Simulation summary

- AlZr3N4 (Pm-3m, cubic): r2SCAN+rVV10 computed bandgap energy 0.0 eV
- ordered NiGe0.125Si0.875 (P-1, triclinic), He_i center: DFT (r2SCAN) binding energy for single-He insertion -3.71 eV, V(host + one He atom) − V(host) 7.4 Å^3, change in total magnetic moment of the cell on adding one He atom 0.00 μB
- schafarzikite-type NiSb2O4: hybrid DFT (HSE06) computed bandgap energy 3.0 eV
- Ti3ZnO (Pm-3m): r2SCAN+rVV10 computed bandgap energy 0.0 eV
- Ba2NF (R-3m, rhombohedral): DFT (r2SCAN) mean atomic volume 23 Å³ per atom
- NaBi2FeO6 (P21, monoclinic), (0 1 0) slab: r2SCAN+U (remark: may be polar) E_surf 0.9 J/m2
- Zr4ON4 (C2/m): DFT (r2SCAN) mean atomic volume 13 Å³ per atom
- CsTi4S8 (R-3m, rhombohedral): DFT (r2SCAN) elongation of the equilibrium crystal shape 1, flatness of the equilibrium crystal shape 2.17, fraction of the Wulff shape covered by the predominant {hkl} family 34 %, Wulff-averaged surface energy 0.259 J/m2, nanoparticle formation energy (size 5 nm) -1.552 eV atom⁻¹, equilibrium morphology sphericity 0.85